compound; space group; case; method; remark; result
super-Cmcm InSb; -; -; HSEsol; doubtful; D(E) averaged from about 0.4 eV below to about 0.4 eV above E_F 0.279 states/eV per atom
Ti2In5; P4/mbm; Ru substituting for In (site 2 of 2), 1 in 20; HSE06; -; D(E) averaged from about 0.4 eV below to about 0.4 eV above E_F 0.505 states/eV per atom
CaZn4Si3; P4/mmm; neutral Zn vacancy, 32-atom cell; HSE03; -; D(E) averaged from about 0.4 eV below to about 0.4 eV above E_F 0.197 states/eV per atom
VMoIr6; P-6m2; neutral Ir vacancy (site 1 of 2), 24-atom cell; LDA; -; D(E) averaged from about 0.4 eV below to about 0.4 eV above E_F 0.596 states/eV per atom
MoNi7; Amm2, No. 38; -; LDA (VWN); -; D(E) averaged from about 0.4 eV below to about 0.4 eV above E_F 1.424 states/eV per atom
Mo2NbW3; P4/mmm, No. 123; -; optB88-vdW; -; D(E) averaged from about 0.4 eV below to about 0.4 eV above E_F 0.495 states/eV per atom
SrAcFeO4; I4mm; -; PBEsol; -; "D(E) averaged from about 0.4 eV below to about 0.4 eV above E_F 0.340 states/eV per atom; degree of spin polarisation around E_F -43.77 %; maximum local spin moment 2.863 μB"
MoNbW4; Amm2, No. 38; point defect Ta(Nb), 1 in 6; HSE06; -; D(E) averaged from about 0.4 eV below to about 0.4 eV above E_F 0.328 states/eV per atom